{"compound": "ZrCd", "space_group": "P4/mmm", "method": "r2SCAN, with faces that a learned potential relaxed and DFT didn't", "formation energy of a 5 nm nanoparticle from MLIP-relaxed slabs (no DFT relaxation) [eV/atom]": 0.146}
{"compound": "lanthanum gallium oxide (La3GaO6)", "space_group": "Cmc21", "system": "(110) slab", "method": "band alignment in G0W0 (on r2SCAN's bands)", "G0W0 electron affinity [eV]": 0.01}
{"compound": "scandium tin antimonide (Sc2SnSb)", "space_group": "Cmcm", "method": "r2SCAN meta-GGA", "magnetization M [μB per atom]": 0.00}
{"compound": "nickel tin fluoride (NiSnF4)", "space_group": "P-1", "method": "HSE06 hybrid DFT", "maximum local magnetic moment [μ_B]": 1.76, "spontaneous magnetization [T]": 0.00, "min(E_non-FM) − EFM [meV per magnetic atom]": -12}
{"compound": "(110)-oriented c-BAs surface", "method": "band alignment (HSE06, as a correction to r2SCAN+rVV10)", "height of the HSE06 conduction band edge above the water reduction level at pH 7 [eV]": 0.41, "HSE06 driving force for water oxidation at pH 7 [eV]": 0.18, "limiting overpotential available for splitting neutral water on the most stable crystal face at the HSE06 level [eV]": 0.18}
{"compound": "calcium bismuth tin oxide (CaBi2SnO6)", "space_group": "R3", "method": "HSE06 hybrid DFT", "computed min. direct gap [eV]": 4.41, "computed band gap including spin-orbit coupling [eV]": 3.89, "crystallographic density Dx [g/cm^3]": 7.42, "energy relative to the most stable decomposition products [meV/atom]": 45}
{"compound": "Mn8Si", "space_group": "Fmm2", "method": "r2SCAN meta-GGA", "maximum local magnetic moment [μ_B]": 3.62, "spontaneous magnetization [T]": 0.51, "magnitude of the spin polarization at the Fermi level [%]": 1}
{"compound": "scandium indium selenide (ScIn2Se4)", "space_group": "R-3m", "method": "r2SCAN meta-GGA", "crystallographic density Dx [g/cm^3]": 4.98, "energy relative to the most stable decomposition products [meV/atom]": 106, "E_coh [eV/atom]": 3.74, "total density of states (TDOS) at EF [per eV per atom]": 0.56}
{"compound": "(20-1)-oriented monoclinic GeP surface", "space_group": "C2/m", "method": "r2SCAN+rVV10", "ionization potential (IP) [eV]": 5.39}
{"compound": "Sr2NiRh2", "space_group": "Cmce", "method": "r2SCAN meta-GGA", "crystallographic density Dx [g/cm^3]": 6.68, "energy relative to the most stable decomposition products [meV/atom]": 11, "E_coh [eV/atom]": 4.02, "total density of states (TDOS) at EF [per eV per atom]": 0.50}
{"compound": "La2MgMoO6", "space_group": "P-1", "system": "interstitial He", "method": "r2SCAN meta-GGA", "remark": "in a cell of 20 atoms", "interstitial helium binding energy [eV]": -1.70, "relaxation volume of one He interstitial [Å³]": 5.9}
{"compound": "indium tin oxide (InSnO2)", "space_group": "R-3m", "method": "r2SCAN+rVV10", "E_f [eV/atom]": -1.46}
{"compound": "(111)-oriented L12 Co3Ti surface", "space_group": "Pm-3m", "method": "r2SCAN meta-GGA", "ΔE_ads(H2O) at the r²SCAN level [eV]": -0.98, "ΔE_ads(NH3) at the r²SCAN level [eV]": -1.29, "r2SCAN adsorption energy difference (H2O minus NH3) [eV]": 0.306}
{"compound": "Ge4SiS6", "space_group": "Cc", "method": "HSE06 hybrid DFT", "computed energy band gap [eV]": 2.16}
{"compound": "ZnGa3ON3", "space_group": "Pmn21", "method": "the study of doping limits (r2SCAN, against HSE06's band edges)", "p-type Fermi level limit above Ev [eV]": 1.87, "n-type doping limit below the CBM [eV]": -0.20}
{"compound": "scandium aluminum oxide (Sc4Al2O)", "space_group": "I4/mmm", "method": "r2SCAN+rVV10", "remark": "metallic, and in good metals electrons carry most of the heat", "mean sound velocity (Debye average) [km s⁻¹]": 3.68, "maximum speed of sound in any direction [km s⁻¹]": 8.03, "minimum sound velocity over all directions [km s⁻¹]": 2.16, "acoustic impedance Z (polycrystal) [MRayl]": 20.5, "κ_min (Cahill, 300 K) [W/mK]": 0.91}
{"compound": "InSnS3", "space_group": "P-31m", "method": "r2SCAN+rVV10", "magnetization M [μB per atom]": 0.00}
{"compound": "LaGeSe3", "space_group": "P21/c", "method": "r2SCAN+rVV10", "crystallographic density Dx [g/cm^3]": 5.60, "energy relative to the most stable decomposition products [meV/atom]": 1, "E_coh [eV/atom]": 4.61}
{"compound": "scandium germanide (Sc3Ge2)", "space_group": "P4/mbm", "system": "(001) slab", "method": "r2SCAN meta-GGA", "remark": "on the Sc side of (001), next to Sc", "dissociation barrier of adsorbed NH3 (r2SCAN) [eV]": 0.53, "DFT-r2SCAN transition-state energy for bond cleavage in NH3 [eV]": -0.489, "DFT-r2SCAN energy of side-by-side NH3 dissociation products [eV]": -2.98}
{"compound": "Pt5Te4", "space_group": "P21/c", "method": "r2SCAN meta-GGA", "B0 [GPa]": 124}
{"compound": "lithium strontium phosphide (Li2SrP2)", "space_group": "I4/mmm", "method": "HSE06 hybrid DFT", "computed min. direct gap [eV]": 1.38, "computed band gap including spin-orbit coupling [eV]": 0.61}
{"compound": "copper indium oxide (Cu3InO6)", "space_group": "R-3", "method": "r2SCAN meta-GGA", "mean atomic volume [Å^3/atom]": 11.1}
{"compound": "SnCdSbP", "space_group": "Cc", "system": "Ag(Cd) center", "method": "a hydrogen-like model (on r2SCAN+rVV10's band mass)", "remark": "a hydrogen-like estimate", "acceptor level above the VBM [eV]": 0.02, "depth of the deepest CTL from the closest band edge [eV]": 0.02}
{"compound": "aluminum iridium oxide (AlIr2O6)", "space_group": "P321", "system": "(10-10) slab", "method": "r2SCAN meta-GGA", "adsorption energy of intact H2 (r²SCAN) [eV]": -0.57}
{"compound": "NaH2As3O9", "space_group": "P-1", "method": "DD-r2SCANH with spin-orbit coupling", "computed energy band gap [eV]": 7.16}
{"compound": "vanadium silicide (V5Si4)", "space_group": "P41212", "method": "DFT (PBEsol)", "B0 [GPa]": 191}
{"compound": "strontium platinum antimonide (Sr3PtSb2)", "space_group": "Pnma", "method": "r2SCAN+rVV10", "crystallographic density Dx [g/cm^3]": 6.19, "energy relative to the most stable decomposition products [meV/atom]": 14, "E_coh [eV/atom]": 4.08}
{"compound": "Cr2SiO8", "space_group": "P-3", "method": "r2SCAN+rVV10", "energy cost of exfoliation per unit area (ΔE_exf) [meV Å⁻²]": 19.0}
{"compound": "Cd2MgTe2S", "space_group": "Cmc21", "method": "r2SCAN+rVV10", "mean atomic volume [Å^3/atom]": 30.3}
{"compound": "(0001)-oriented Zr5Sb3S surface", "space_group": "P63/mcm", "method": "r2SCAN meta-GGA", "WF [eV]": 3.38}
{"compound": "hafnium zirconium nitride (HfZrN)", "space_group": "P3m1", "system": "(10-11) slab", "method": "RPBE", "remark": "on the ZrN side of (10−11), next to Hf and Zr, at a higher saddle than the lowest, with the bond at 1.84 Å", "N2 dissociation TS energy (RPBE) [eV]": -1.906}
{"compound": "scandium silver germanide (ScAgGe)", "space_group": "P-62m", "method": "r2SCAN meta-GGA", "mean atomic volume [Å^3/atom]": 18.4}